Calculated properties

a PdSe(100) slab in P4₂/m, no. 84 (terminated by Pd over 2 Se) was studied in r2SCAN meta-GGA, where its E_vac − E_F equals 5.05 eV.
Within r2SCAN meta-GGA, a CaSnZn(101̄2) slab in P6₃mc, no. 186 (terminated by Zn over Sn and 2 Ca) is found to have an E_vac − E_F of 3.60 eV.
Within r2SCAN meta-GGA, an As₆Ir₇Mg₄(110) slab in Im3̄m, no. 229 (terminated by Mg₂IrAs₂ over 2 Ir) is found to have an E_vac − E_F of 3.68 eV.
Within r2SCAN meta-GGA, a MnRh₂Zr(001) slab in P4/mmm, no. 123 (terminated by half a plane of Rh over ZrMn) is found to have an E_vac − E_F of 4.10 eV.
Within r2SCAN meta-GGA, a FeSb₂Zr₆(101̄0) slab in P6̄2m, no. 189 (terminated by Zr over Sb) is found to have an E_vac − E_F of 3.73 eV.
The (10-10) surface of PrPdZn in P-62m (ending in Pd over Pr) was studied in r2SCAN meta-GGA, where its E_vac − E_F equals 3.46 eV.
a DyLiSn(101̄0) slab in P6₃mc, no. 186 (terminated by Li₂Sn₂ over 2 Dy) was studied in r2SCAN meta-GGA, where its E_vac − E_F equals 3.92 eV.
an Ir₂O₁₂Y₅(001) slab in C2/m, no. 12 (terminated by YO₂ over 2 O) was studied in r2SCAN meta-GGA, where its E_vac − E_F equals 4.42 eV.